Computed values

formula & space group & system & functional & remark & result \\
\hline
methylated amorphous SiO2 (a model of SiOCH), with 2.8 Si-CH3 and 1.4 OH per nm² & - & Ge2H6 adsorbed, 1.45 nm² cell & rev-vdW-DF2//r²SCAN+rVV10 & not checked against measurements; one patch of a glass that a learned potential made; the slab may have a lower form & molecular adsorption energy (negative if bound) -0.42 eV \\
O vacancy with added 2 F near the interface of HfO2/SiO2 on Si0.75Ge0.25(001) strained to Si & - & 0.1 Å into the amorphous SiO2 from interface 1, the upper (001) face of Si0.75Ge0.25 against SiO2 & r2SCAN & one site in one model; one charge is only metastable; the same calculation in HSE06 missed its lab check & transition level above valence band of Si0.75Ge0.25 (+2/+1) -0.18 eV; transition level above valence band of Si0.75Ge0.25 (+2/0) -1.07 eV; transition level above valence band of Si0.75Ge0.25 (+1/0) -1.95 eV \\
clean TiN (100) facet & - & reaction HCOOH → O2CH* + H* (by O-H scission, with the H going to the surface's N), 1.16 nm² cell, gas at 10 Pa & transition-state theory on r²SCAN+rVV10 & this method missed its lab check on sticking probabilities & log10 of the prefactor of the reaction from the adsorbed state in s⁻¹ (250 °C) 12.7; log10 of the rate constant of the reaction from the adsorbed state in s⁻¹ (250 °C) 13.0; log10 of the reverse rate constant in s⁻¹ (250 °C) 6.9; log10 of the forward rate per site in s⁻¹, ignoring the reverse reaction (250 °C) 4.5 \\
GeSi3 & P-4m2 & Ga on Ge's site, an ordered alloy & r²SCAN with HSE06 band edges + a hydrogenic model with r²SCAN's band mass & this method missed its lab check & transition level above valence band (0/-1) 0.03 eV; transition level below conduction band (0/-1) 0.90 eV \\
thermal ALD of Mo on Mo(110) from Mo(acac)3, then NH3 & - & doses: 10 Pa for 2 s then 100 Pa for 10 s, with 5 s purges, acac: acetylacetonate & a mean-field microkinetic model on rev-vdW-DF2 (worse than guessing on published processes) & this model missed its lab check; the precursor already loosens a ligand as it lands; the model has no sink for the precursor's carbon, so any that stays limits growth; no growth of Mo, with solid MoC favoured; that may be false, as this functional puts deposition too far uphill & net Mo growth per cycle (400 °C) 0.00 atoms/nm² \\
the gas-phase dissociative ionization e⁻ + SH(OEt) → SH + OEt⁺ (rearranged) + 2 e⁻ & - & - & B2GP-PLYP-D3(BJ)//ωB97X-D3(BJ) & not checked against measurements & thermochemical threshold energy at 0 K 8.76 eV \\
Si-terminated fluorite CoSi2(111) with one adsorbed S atom per cell & - & cut with its top layer 0.77 Å above the next (Co) layer, 147 Å² surface cell & r2SCAN & not checked against measurements & fraction of reflected electrons that keep their in-plane wavevector 0.74; fraction of electrons reflected into another band 0.48 \\
unsupported 8-cation-layer (001) slab cleaved from ferroelectric o-ZrO$_2$ (Pca21) & - & polar axis c, with 2 H2O taken up on each face and 1 × (H⁺ taken off on the positive face and H⁺ added on the negative face) per 27 Å² cell & r²SCAN on r²SCAN+rVV10 geometries & not checked against measurements; sensitive to the arrangement of H & vacuum level at the polarization's positive face minus that at its negative face 0.63 eV \\
Si-substituted Pca2₁ HfO$_2$, 6.25% of cation sites & - & (001) film at +1% biaxial strain, one quasi-random Hf30Si2O64 cell, uniform polarization reversal with the polar and spacer layers swapping roles & r²SCAN+rVV10 & not checked against measurements; the polar phase is strongly distorted & energy of the reversed state relative to the start, with the dopants left in place 1.1 meV per formula unit; spontaneous polarization (half the charge switched along c) 35.2 μC/cm² \\
[InCl$_2$(H$_2$O)$_4$]⁺ in aqueous solution & - & octahedral, singlet & ωB97M-V/SMD//B3LYP-D4 with no outer waters & - & intrinsic atomic orbital charge on In 1.39 e; mean intrinsic atomic orbital charge per Cl ligand -0.53 e; mean intrinsic atomic orbital charge per water ligand 0.17 e; intrinsic atomic orbital charge on the most positive H 0.442 e \\
CrOCl$_2$ + O channel of gas-phase CrO$_2$Cl$_2$ dissociation & - & - & CCSD(T)//ωB97X-D3(BJ) & not checked against measurements; some of this molecule's thresholds have a large triples correction & bond dissociation energy at 0 K 4.47 eV \\
InGaZnO$_4$ in the amorphous phase & - & Ga atom (bonded to 4 O; 3.14 Å from the defect) at an O vacancy (charge +2; the missing O was bonded to 3 In and 1 Zn; nearest metals Zn at 1.7 Å, In at 2.2 Å, In at 2.3 Å, Ga at 3.1 Å and Ga at 3.3 Å) & HSE06 on r²SCAN geometries & such values missed their lab check; a learned potential made the glass; includes a lasting rearrangement of the glass & quadrupole coupling C_Q of ⁷¹Ga 11.1 MHz \\
Si–O bond-breaking reaction in the etching of SiO$_2$ by aqueous OH⁻ with N(CH$_3$)$_4$⁺, modeled by the Si(OSiH$_3$)(OH)$_2$-OSiH$_3$ cluster & - & 3 further explicit waters, etchant at 1 mol/L, its parts already together, associative path & r²SCAN-D4/SMD//B3LYP-D4 & this method missed its lab check; the change with temperature is unreliable & log10 of the Eyring rate per bond in s⁻¹ (80 °C, 1 mol/L of preassociated etchant) 4.0 \\
pristine (0001) facet of α-phase Al$_2$O$_3$ & - & O atom (in C4H10AlO; bonded to C and Al, and to Al of the surface) of reacted AlMe2(OiPr) (split into C4H10AlO (on Al and O) and CH3 (on Al)), coverage 0.73 per nm² & r²SCAN+rVV10 & other products may be lower & bond length O-C 1.45 Å; bond length O-Al 1.90 Å; bond length O-Al (to the surface) 1.86 Å; height above the adsorbate-free surface's top heavy atom 1.9 Å \\
the gas-phase ion-pair formation e⁻ + SnCl4(SMe2) → SnCl3(SMe2)⁺ + Cl⁻ + e⁻ & - & - & PBE0-D3(BJ)//ωB97X-D3(BJ) & not checked against measurements & thermochemical threshold energy at 0 K 6.53 eV \\
Al(CH3)2Cp adsorbed on Al-terminated θ-CuAl2(001) & - & - & rev-vdW-DF2 & - & shortest bond from adsorbate Al to surface Al 2.68 Å; shortest bond from adsorbate Al to surface Cu 2.71 Å; shortest bond from adsorbate C to surface Al 2.07 Å; longest Al-C bond length within the adsorbate 2.15 Å; longest C-C bond length within the adsorbate 1.55 Å \\
clean (110)-oriented RuAl surface & - & surface Al atom (bonded to 6 Ru and 3 Al, and to S of the adsorbate; 0.1 Å above the adsorbate-free surface's top heavy atom) beside intact adsorbed SOCl2, coverage 1.00 per nm² & r²SCAN+rVV10 & partly dissociated, with a bond stretched by over 18%; at best metastable, as a reacted form is lower & shortest bond length Al-Ru 2.56 Å; longest bond length Al-Ru 2.66 Å; shortest bond length Al-Al 2.95 Å; longest bond length Al-Al 3.00 Å; bond length Al-S (to the adsorbate) 2.57 Å \\
Si(100)-(2×1):I with one I per dimer atom & - & etch step (*Si)2(*SiI)SiI + HI(g) → (*Si)(*SiI)SiI2 + *SiH (HI breaking the Si-Si back bond), 1.18 nm² cell & RPBE//r²SCAN+rVV10 & not checked against measurements; includes the strain of a crowded layer & adsorption energy before reaction (negative if bound) 0.03 eV; reaction energy (from the separated reactants to the product) 2.35 eV \\
C1 Ti1 & Fm$\bar{3}$m & Ru solute, rich limits set by the pure elements or spontaneous vacancies, ignoring other compounds & r2SCAN & not checked against measurements & equilibrium activation energy of diffusion as an interstitial, from its most stable site (Ti-rich) 6.94 eV; equilibrium activation energy of diffusion as an interstitial, from its most stable site (C-rich) 7.74 eV \\
tetragonal (P42/nmc) ZrO$_2$ doped with 6.25 at.% Ge (cation basis) & - & clamped to the polar phase's (001) plane at 0% biaxial strain, in its own lowest orientation, one quasi-random Zr30Ge2O64 cell & PBEsol & not checked against measurements & shortest edge of the pseudocubic cell 5.033 Å; middle edge of the pseudocubic cell 5.057 Å; longest edge of the pseudocubic cell 5.279 Å \\
dissociative electron capture by SiH$_3$(NCO) in the gas phase giving SiH$_3$ + NCO⁻ & - & - & r²SCAN-D4//ωB97X-D3(BJ) & not checked against measurements & thermochemical threshold energy at 0 K 1.39 eV \\
the gas-phase ion-pair formation e⁻ + GaCl2(Me-amd) → GaCl2⁻ + Me-amd⁺ (rearranged) + e⁻ & - & Me-amd: N,N'-dimethylacetamidinato & ωB97M-V//ωB97X-D3(BJ) & not checked against measurements & thermochemical threshold energy at 0 K 9.18 eV \\
gas-phase reaction Ti(SiMe3)4 → Ti(SiMe3)3 + SiMe3 & - & - & r²SCAN-D4//PBE0-D3(BJ) & not checked against measurements & bond dissociation enthalpy at 298 K 188.4 kJ/mol \\
tetragonal (P42/nmc) ZrO2 with Lu on 6.25% of the cation sites and Nb on 6.25% of the cation sites & - & stress-free, one quasi-random Zr28Lu2Nb2O64 cell & r²SCAN+rVV10 & - & effective coordination number of Lu 7.6; mean bond length of Lu 2.275 Å; effective coordination number of Zr 6.7; mean bond length of Zr 2.153 Å; effective coordination number of Nb 4.4; mean bond length of Nb 1.930 Å \\
gaseous ZnCl(iPr-amd) & - & name: chloro(N,N'-diisopropylacetamidinato)zinc & ωB97M-V without VV10//ωB97X-D3(BJ) & not checked against measurements & mean static electronic polarizability 22.9 Å³ \\
gas-phase dissociative electron attachment e⁻ + ZnCl(OPh) → ZnCl⁻ + OPh & - & - & ωB97M-V//ωB97X-D3(BJ) & not checked against measurements & thermochemical threshold energy at 0 K 0.72 eV \\
substitutional defect (O$_2$)_Se in an unsupported 2H-WSe$_2$ monolayer & - & - & r²SCAN+rVV10 & such values missed their lab check & transition level above valence band (0/-1) 1.95 eV; transition level below conduction band (0/-1) -0.25 eV; transition level relative to the vacuum level (0/-1) -3.39 eV \\
PF3 adsorbed on Ru(0001) precovered with 9.8 O per nm² & - & 1.02 nm² cell & rev-vdW-DF2 & - & net Bader charge on the adsorbate 0.11 e; work function change on adsorption -0.13 eV; highest harmonic wavenumber of the adsorbate 868 cm-1 \\
hexagonal SiC (4H, P6₃mc) with 1.0×10²¹ As atoms/cm³ occupying 2.08% of the Si positions & - & periodic array of neutral dopants, site beside 4 C (quasi-cubic), at the undoped r2SCAN lattice, site symmetry 3m, no spin-orbit coupling & HSE06 on r²SCAN geometries & not checked against measurements; another form is close in energy, and other methods may prefer it & dopant scattering potential for electrons (rms matrix element times cell volume, between states 1.18 Å⁻¹ apart and 0.00 eV from the band edge) 20 eV Å³ \\
gaseous YCl3(NHMe2) & - & name: trichloro(dimethylamine)yttrium & binary-encounter-Bethe (BEB) theory on Hartree-Fock orbitals with an ωB97M-V threshold & not checked against measurements; Hartree-Fock's electronic state may differ from DFT's & total electron-impact ionization cross section at 100 eV 19.8 Å²; total electron-impact ionization cross section at 200 eV 15.6 Å²; total electron-impact ionization cross section at 500 eV 9.08 Å²; total electron-impact ionization cross section at 1000 eV 5.48 Å² \\
amorphous Si$_{44}$O$_{66}$ (SiOₓ, x = 1.5) & - & reaction Si-Si + H2O → Si-OH + H-Si of one molecule with one Si-Si bond, at one 2.31 Å bond picked as typical, with the attacked Si bonded to 1 O and 3 Si, and the leaving Si to 3 O and 1 Si at angles of 105°, 111° and 116° to the bond, with the molecule beside it, before it reacts & r²SCAN+rVV10 & the glass is a bond-switching model & distance from the attacked Si to the leaving Si 2.30 Å; distance from the attacked Si to the molecule's O 3.99 Å; distance from the molecule's O to the transferred H 0.97 Å; distance from the leaving Si to the transferred H 4.87 Å \\
gas-phase dissociation SnMe3(SMe)⁻ → SnMe2(SMe) + CH3⁻ & - & - & ωB97M-V//ωB97X-D3(BJ) & not checked against measurements; the ion is at best metastable & dissociation energy at 0 K 2.72 eV \\